Simulation summary

With PBEsol, we obtain for CaNi4Ge6 (001) in I-42m, tetragonal (13.1 Å thick layer) a WF of 4.42 eV.
Calculations on Ga3P2Sb in Cm, monoclinic with MACE-MPA-0 (machine-learned potential) yield an atomic volume of 23.7 Å³ per atom.
With r2SCAN+D3(BJ)-ATM, we obtain for a neutral Se vacancy (site 5 of 7) in Zn8SSe7 in R3m (48-atom cell) a calculated largest eigenvalue gap in the neighborhood of the Fermi level of 1.847 eV and a calculated E_LUMO − E_HOMO of 1.847 eV.
Calculations on a neutral vacancy on the iron sublattice (site 2 of 4) in Hf3MoFe8 in Cm, monoclinic (36-atom cell, chemical potentials of the pure elements) with BEEF-vdW (remark: doubtful: it includes the strain energy of another functional's geometry) yield a ΔE_f of 2.53 eV.
With PBEsol, we obtain for a neutral Sr-on-Ga antisite in Sr3GaO in Pm-3m (40-atom cell, from the pure elements) (remark: doubtful) a ΔE_f of 2.32 eV.
With MS-PBEl, we obtain for neutral antisite hafnium on the titanium sublattice in ordered Hf0.5Ti0.5Cr2 in F-43m, cubic (24-atom cell, chemical potentials of the pure elements) a ΔE_f of 0.12 eV.
Calculations on ordered Mg0.5Hg0.5Te in C2/c, monoclinic with HSE06 yield a calculated largest eigenvalue gap in the neighborhood of the Fermi level of 2.336 eV and a calculated E_LUMO − E_HOMO of 2.336 eV.
With HSE06, we obtain for Hf2AlN (11-20) in R-3m, rhombohedral (9.5 Å thick layer) a calculated E_gap of 0.00 eV.
Calculations on silver incorporated on the vanadium sublattice in tetragonal zircon BiVO4 (site fraction 1/6) with PBEsol yield an energy of substitution of 11.76 eV.
Calculations on neutral interstitial palladium in LaY3Pd12 in P4/mmm, tetragonal (32-atom cell, chemical potentials of the pure elements) with r2SCAN yield a ΔE_f of 1.48 eV.
With MS1, we obtain for a neutral H interstitial in Y4Pd3Ge in Pmm2 (32-atom cell) a density of states N(E) averaged over approximately E_F ± 0.4 eV of 0.624 states/eV per atom.
Calculations on neutral antisite cobalt on the aluminum sublattice (11-fold site) in Sc3Co2Al4 in P-6, hexagonal (27-atom simulation cell) with PBEsol yield an average nearest-neighbor outward relaxation at the defect site of -0.084 Å and a maximum change in position of a host atom of 0.108 Å.